First-principles data

According to GGA-PBEsol, tetragonal CsKMgS₂ (P4̄m2, No. 115) has a volume of 29.8 Å^3/atom.